First-principles data

At the ωB97M-V//ωB97X-D3(BJ) level, the gas-phase dissociation AlH2(OH2)⁻ (in loosely held pieces) → AlH(OH2)⁻ (as loosely held pieces) + H (remark: not checked against measurements) shows a reaction energy for dissociation at 0 K of 3.07 eV.

At the r2SCAN+rVV10 level, 3-hexyne adsorbed on 4H-SiC(0001), with one OH on each top Si atom (non-dissociative adsorption, θ = 1.02 nm⁻²) (remark: an idealized termination) shows a Bader net charge on the adsorbed molecule or its fragments of 0.02 e and a vacuum level shift upon adsorption of -0.09 eV.

According to binary-encounter-Bethe (BEB) theory on Hartree-Fock orbitals with an ωB97M-V threshold, gaseous Mg(OMe) (name: methoxomagnesium) (remark: not checked against measurements) has a total electron-impact ionization cross section at the peak of 7.70 Å² and an E(σ$_{max}$) for electron-impact ionization of 64 eV.

According to DD-PBE0, nitrogen substituting for oxygen in amorphous gallium zinc oxide with Ga:Zn = 1:2 (at an O position whose bonds to Zn were 1.95, 1.97, 2.00 and 2.02 Å long before the defect was created) (remark: a learned potential made the glass; not checked against measurements, and a related check on crystals missed; one site in one model) has an incorporation energy of ½N$_{2}$ into the O vacancy (initial charge 0, final charge -1, Fermi energy at the CBM, negative if exothermic) of -0.60 eV and an incorporation energy of ½N$_{2}$ into the O vacancy (initial charge +2, final charge -1, Fermi energy at the CBM, negative if exothermic) of -2.05 eV.

At the rev-vdW-DF2 level, the reaction TiCpCl3* → Ti(cyclo[CCHCHCHCH])Cl3* + H* on Si-terminated C54-TiSi2(111) precovered with 7.3 CH3 per nm² (cell cross-section 1.36 nm^2) (remark: the surface itself rearranges; counts from the reactant's rearranged layer; the top may be too high, as its layer is in a higher form than the reactant's; may include a further rebuilding of the surface) shows a transition-state C–H bond length for the bond being broken of 1.62 Å, an imaginary frequency of the transition state (magnitude, rigid slab) of 872 cm-1, a net atomic Bader charges summed over the adsorbate in the transition state of -0.79 e and a ZPE difference between transition state and initial state of -0.18 eV.

According to r2SCAN-D4//ωB97X-D3(BJ), the gas-phase ion-pair formation e⁻ + AlH(NHtBu) → AlH⁻ + NHtBu⁺ (rearranged) + e⁻ (remark: not checked against measurements) has a 0 K thermochemical limit for the reaction of 7.59 eV.

At the HSE level, interstitial Mg in CaF2 [Fm-3m] (remark: a lower state may be missing; the guest may have taken a host atom's site; the carriers may be the host's own; a further charge may be stable; this method missed its lab check) shows a lowest stable defect charge state of 0.00 e.

According to r2SCAN+rVV10, a full inhibitor layer of acetic acid (bound by AcOH + OH* → C2H3O2* + H2O) on methylated a-SiO$_{2}$ representing SiOCH, with surface densities of 2.8 nm⁻² for Si-CH$_{3}$ and 1.4 nm⁻² for OH (surface cell area 1.45 nm², 0.7 molecules nm⁻²) (remark: another form might fill its gaps; one patch of a glass that a learned potential made; the slab may have a lower form) has a mean O-Si bond length to the surface of 1.66 Å, a mean net Bader charge of the largest adsorbed fragment per molecule of -0.84 e and an inhibitor-induced change in the dipole moment of the cell, relative to the uninhibited surface, positive if its positive end points away from the surface of 0.31 e Å.

At the ωB97M-V/SMD//B3LYP-D4 level, the conversion of H$_{2}$O$_{2}$ and SiH(GeH$_{3}$)$_{3}$ to H$_{2}$O and SiH(GeH$_{3}$)$_{2}$(OGeH$_{3}$) in an aqueous medium (in pure water, 1 M undissociated molecules, continuum solvation only) (remark: checked against only a few measurements) shows a reaction Gibbs energy Δ$_{r}$G at 25 °C of -408.1 kJ mol⁻¹ and an electronic reaction energy of -421.8 kJ mol⁻¹.

According to GGA-PBEsol, halite-type Al$_{0.67}$Sc$_{0.33}$N with yttrium replacing 12.5% of the host cations (σ = 0, single SQS configuration, Al$_{26}$Sc$_{16}$Y$_{6}$N$_{48}$) (remark: the same calculation in HSE06 missed its lab check) has a calculated band gap (counting any defect levels) of 0.77 eV.

At the RPBE//rev-vdW-DF2 level, the elementary step MoCl$_{5}$* → MoCl$_{4}$* + Cl* on Cl-covered Mo(110) with 5.3 preadsorbed Cl atoms per nm² (cell cross-section 1.12 nm^2) (remark: this method puts whole depositions too far uphill; the layer rearranges into a higher form than its reference, and a lower one may exist; it may split as it lands) shows a reaction energy E$_{rxn}$, non-interacting separate adsorbates of -0.95 eV.

At the LAK ΔSCF on r2SCAN geometries level, an O atom (of a hydroxyl; neighbours Ga at 1.87 Å (which has 4 O), Ga at 1.92 Å (5 O); H at 1.004 Å; 1.0 Å from the defect) at an O vacancy holding two H (charge +2; as one H on metal and a hydroxyl; the missing O was bonded to 2 Ga and 1 Zn; nearest metals Ga at 1.8 Å, Ga at 1.9 Å, Zn at 2.1 Å, Ga at 2.5 Å and Ga at 3.7 Å) in amorphous InGaZnO_x (In/Ga/Zn molar ratio 2/1/1) (remark: a learned potential made the glass; without the cell's charged background, about 0.2 eV higher per unit of positive charge) shows an O 1s chemical shift in binding energy, referenced to the average of all O sites in the defect-free film of 2.07 eV.

According to r2SCAN+rVV10, the band of the twist of SiH2 bonded to Cl and Si (one mode per cell) at the reacting site after the step SiH2Cl2(g) → SiH2Cl* + Cl* (at an adatom and the nearest rest atom (bare Si and bare Si)) on clean Si(111)-2×2 with adatoms (supercell cross-section 1.5 nm²) (remark: the product may have lower forms) has a vibrational frequency in the harmonic approximation of 686 cm-1 and a harmonic frequency of the deuterated isotopologue (D replacing H) of 493 cm-1.

At the PBEsol + harmonic transition-state theory on rescaled r2SCAN geometries and vibrations level, migration of the Cl interstitial in Ta [Im$\bar{3}$m, no. 229] (remark: not checked against measurements; most of the impurity would be trapped at vacancies, so a measured diffusivity would be lower) shows a log₁₀ D (D in m²/s) at 100 °C of -21.3, a log₁₀ D (D in m²/s) at 400 °C of -14.9, a log₁₀ D (D in m²/s) at 800 °C of -11.9, an apparent activation energy of the diffusion coefficient at 400 °C of 1.07 eV and a common logarithm of the diffusion frequency factor D₀ in m²/s at 400 °C of -6.8.

At the a collision-limit estimate on ωB97M-V//PBE0-D3(BJ) level, the gas-phase reaction Ge(dmae)2 → Ge(dmae) + dmae (dmae: 2-dimethylaminoethoxo) (remark: not checked against measurements) shows an upper limit of log10 k∞ (k∞ in s⁻¹) at 200 °C of -22.9, an upper limit of log10 k∞ (k∞ in s⁻¹) at 300 °C of -15.1 and an upper limit of log10 k∞ (k∞ in s⁻¹) at 400 °C of -9.7.

At the harmonic transition-state theory on rev-vdW-DF2 level, the splitting of surface-bound CH$_{3}$NCH into surface-bound CH$_{2}$NCH and one hydrogen adatom on the nickel/silicon-terminated (010) face of NiSi (b the shortest axis, c the longest) (remark: this method missed its lab check on barriers) shows a decadic logarithm of the forward rate coefficient in s⁻¹ at 200 °C of 5.6, a decadic logarithm of the forward rate coefficient in s⁻¹ at 300 °C of 6.8, a decadic logarithm of the forward rate coefficient in s⁻¹ at 400 °C of 7.6 and a base-10 logarithm of the per-site reverse rate constant in s⁻¹ at 300 °C and unit coverages of 7.3.

According to r²SCAN, the (V$_\text{O}$ + V$_\text{O}$) complex in bixbyite In$_{2}$O$_{3}$ (net magnetization 1 μB (q = +3), 0 μB (q = +2), metastable geometry for q = +3) (remark: one charge is never the lowest (negative U); the pair isn't bound at some charges; from an extrapolated curve; such barriers missed their lab check, and real ones can be far lower) has an electron capture barrier E$_{b}$ (classical, CCD, initial charge state q = +3) of 0.20 eV.

According to transition-state theory on r2SCAN+rVV10, (cyclopentadienyl)tris(dimethylamido)hafnium adsorbed on a full inhibitor layer of CF3COOH (bound by CF3COOH → C2O2F3* + ½ H2; 6.1 per nm²) on clean Cu(111) surface (simulation cell cross-section 1.48 nm²) (remark: not checked against measurements; the adsorbed precursor is ionized, so this holds only at about one per cell; with estimated vibrations) has an activation energy for molecular desorption from the Arrhenius equation at 250 °C of 0.93 eV, a log10 of the prefactor of molecular desorption in s⁻¹ at 250 °C of 19.1, a base-10 logarithm of the rate constant for desorption of the intact molecule in s⁻¹ at 150 °C of 8.0, a base-10 logarithm of the rate constant for desorption of the intact molecule in s⁻¹ at 250 °C of 10.2 and a base-10 logarithm of the rate constant for desorption of the intact molecule in s⁻¹ at 350 °C of 11.6.

According to rev-vdW-DF2//r2SCAN+rVV10, a full inhibitor layer of (dimethylamino)trimethylsilane (bound by SiMe3(NMe2) + F* → C2H6N* + SiC3H9F) on non-crystalline HfO$_{2}$ with an areal fluorine density of 6.7 atoms nm⁻² (surface cell area 1.19 nm², 2.5 molecules nm⁻²) (remark: r2SCAN+rVV10 missed its lab check on layers' densities and losses; another form might fill its gaps; one patch of a glass that a learned potential made; the slab has a lower form; this layer may not form) has a mean energy of reaction per molecule of -0.11 eV and an energy change on re-adsorption of the most loosely bound inhibitor molecule of 0.00 eV.

According to optB88-vdW//rev-vdW-DF2, the dissociation of adsorbed CH$_{2}$CHCCH into adsorbed CHCHCCH and H on Ir(211) (remark: not checked against measurements) has a reaction energy E$_{rxn}$, non-interacting separate adsorbates of -0.12 eV.

According to rev-vdW-DF2//r2SCAN+rVV10, the reaction Al* + 3 F* + pyridine(g) → Al vacancy + AlF3(py)(g) (py = pyridine) at a top Al atom (originally bonded to 3 F and 3 O) on fluorinated α-Al$_{2}$O$_{3}$(0001) with 10.2×10¹⁴ F/cm² (on a reconstructed surface, cell area 1.37 nm²) (remark: not checked against measurements; the starting site has a lower form; the surface has many rebuilt forms, and lower ones may exist) has an energy of the overall reaction per atom removed of 2.19 eV.

At the HSE level, a regular Si-O bond near the interface of nitrided SiO2 on Si(001) (0.9 Å into the amorphous SiO2 from interface 1, total charge 0, reaction: among the atoms of Si-O + H2, a step that breaks H-H and forms Si-H and O-H) (remark: one path at one site in one model; not checked against measurements) shows a reaction energy ΔE$_{r}$ (E$_{FS}$ − E$_{IS}$) of 2.29 eV.

At the transition-state theory on RPBE with r2SCAN+rVV10's prefactor level, the Cu monomer on W(110) with a quarter of the first-layer atoms replaced by Mo (remark: not checked against measurements; the added element's arrangement is assumed) shows a hopping rate per path in the easiest direction at 25 °C of 6.6e+06 s⁻¹, a hopping rate per path in the easiest direction at 100 °C of 8.1e+07 s⁻¹, a hopping rate per path in the easiest direction at 250 °C of 1.4e+09 s⁻¹ and a hopping rate per path in the easiest direction at 400 °C of 6.9e+09 s⁻¹.

According to ωB97M(2)//PBE0-D3(BJ), the gas-phase reaction HfCl(OiPr)3 → Hf(OiPr)3 + Cl (remark: not checked against measurements) has a ΔH$_{diss}$(298 K) of the bond of 523.0 kJ mol⁻¹.